Ba2HgSe2 in P4/nmm, neutral Se vacancy, Se-rich by r2SCAN+rVV10 => formation energy 3.27 eV
MgSb2O6 in P42/mnm, interstitial H by a hydrogen-like model (on r2SCAN+rVV10's band mass) (remark: a hydrogen-like estimate) => interstitial hydrogen's donor level below the conduction-band bottom, by DD-RSH-CAM 0.04 eV, defect's deepest level by DD-RSH-CAM, from the nearer band edge 0.04 eV
BaPbSnTeSe2 in Cm by r2SCAN+rVV10 => binding energy of a hydrogen-like acceptor 5.0 meV, orbital radius of a hydrogen-like acceptor 44.8 Å, binding energy of a hydrogen-like donor 7.8 meV, orbital radius of a hydrogen-like donor 27.1 Å, static permittivity that screens a point charge 31.8
Hf2Nb3C2 in I4/mmm by DFT-r2SCAN => shear modulus 95 GPa, Young's modulus 246 GPa
Sr2Ge4TeO12 in P4/nbm by DFT-r2SCAN => volume 14.2 Å³/atom
(10-14)-oriented rhombohedral CaMn(BO3)2 surface in R-3, on: cation by DFT-r2SCAN (remark: with the H2O split) => adsorption energy of H2O on a metal or metalloid ion -1.27 eV, adsorption energy of H2O on a metal or metalloid ion less that of NH3 0.35 eV
monoclinic barium bismuth vanadium oxide Ba9BiV5O24 in Cm by DFT-r2SCAN => volume 16.3 Å³/atom
Y2Se3 in Pnma by r2SCAN+rVV10 => volume 24.4 Å³/atom
trigonal EuZnIn12Se7S7 in P3 by r2SCAN+rVV10 (remark: the magnetic order is undecided) => net magnetic moment 0.25 μB/atom
hexagonal strontium tin oxide Sr3SnO in P63/mmc by r2SCAN+rVV10 => formation energy -1.71 eV/atom
(100)-oriented cubic thallium magnesium fluoride TlMgF3 surface in Fd-3m by r2SCAN+rVV10 (remark: a learned potential puts a cut that couldn't be used 0.14 J/m² lower; the crystal distorts in a learned potential) => semilocal electron affinity 6.30 eV, semilocal ionisation energy 7.30 eV
Ta2N3 in P-4m2 by DFT-r2SCAN => net magnetic moment 0.00 μB/atom
Cu2Ga in R3m by DFT-r2SCAN => formation energy -0.10 eV/atom
La5Sn3Se in P63/mcm, (10-10) surface by DFT (LDA) => work function 4.11 eV
trigonal W8Se11S14 in P-3 by r2SCAN+rVV10 => density 6.78 g/cm³, energy above competing phases 57 meV/atom, cohesive energy 4.82 eV/atom
monoclinic lithium bismuth oxide LiBi3O8 in P2 by DFT-r2SCAN => formation energy -1.03 eV/atom
rhombohedral lutetium zirconium nitride LuZrN2 in R-3m by DFT-r2SCAN => shear modulus 169 GPa, Young's modulus 407 GPa
monoclinic PtGe3O8 in C2/c by DFT-r2SCAN => volume 9.5 Å³/atom
rhombohedral aluminum rhodium oxide AlRhO3 in R3c by DFT-HSE06 => theoretical band gap 3.61 eV
trigonal copper nickel germanide Cu2NiGe in P-3m1 by DFT-r2SCAN => shear modulus 61 GPa, Young's modulus 162 GPa
(32-1)-oriented monoclinic intermetallic NbCu2Au15In2 surface in C2/m by DFT-r2SCAN => surface energy 0.92 J/m2
(10-14)-oriented rhombohedral Mg13InTe7Se7 surface in R3 by DFT-r2SCAN => surface energy 0.52 J/m2
Sr3W2O9 in C2/c by DFT-HSE06 => theoretical band gap 4.32 eV
Ca2LaMoO5N in Cmc21 by DFT-r2SCAN => volume 15.3 Å³/atom
rhombohedral La8O10F3 in R-3m by DFT-r2SCAN => net magnetic moment 0.00 μB/atom
(10-10)-oriented trigonal calcium tin fluoride CaSnF6 surface in P-31c, against: Si by r2SCAN+rVV10 (remark: about 0.8 eV less on a face of like energy) => semilocal ionisation energy 11.21 eV, semilocal electron affinity 4.65 eV
triclinic cobalt vanadium oxide Co2V2O7 in P-1 by DFT-r2SCAN => shear modulus 39 GPa, Young's modulus 105 GPa
tetragonal intermetallic NaLi2Ti8Ga9 in P4/nmm by r2SCAN+rVV10 => mean surface energy of the equilibrium shape 0.51 J/m², share of the equilibrium shape on its main form of face 77 %, flatness of the equilibrium shape 6.41, elongation of the equilibrium shape 1, sphericity of the equilibrium shape 0.54, formation energy of a 5 nm particle -0.346 eV per atom
(12-32)-oriented rhombohedral scandium chromium oxide Sc3CrO6 surface in R-3 by DFT-r2SCAN => surface energy 1.71 J/m2
orthorhombic Ca7GeTe8F48 in Imm2 by DFT-r2SCAN => theoretical least direct gap 4.67 eV
trigonal NaTh2Ga2Ge2N2 in P-3m1 by DFT-r2SCAN => volume 21.3 Å³/atom
orthorhombic strontium lanthanum gallium oxide SrLaGa3O7 in Cmm2 by DFT-r2SCAN => shear modulus 47 GPa, Young's modulus 123 GPa